Computed values

crystal & space group & functional & remark & highest-frequency Γ mode without LO–TO splitting [cm-1] \\
\hline
Al2SbAs & R3m & PET-OMat-S (machine-learned potential) & without LO-TO splitting & 349 \\